We ran transition-state theory on optB88-vdW//r²SCAN+rVV10 on 3-hexyne adsorbed on a-SiO2 (4.1 OH/nm²) (surface cell area 1.45 nm²) (remark: not checked against measurements; one patch of a glass that a learned potential made; the slab has a lower form) and found that its Arrhenius activation energy of molecular desorption at 250 °C is 0.89 eV, its log10 k_des (k_des in s⁻¹) for desorption of the intact molecule at 150 °C is 5.7, its log10 k_des (k_des in s⁻¹) for desorption of the intact molecule at 250 °C is 7.8, its log10 k_des (k_des in s⁻¹) for desorption of the intact molecule at 350 °C is 9.2 and its log10 k_des (k_des in s⁻¹) for desorption of the intact molecule at 450 °C is 10.1.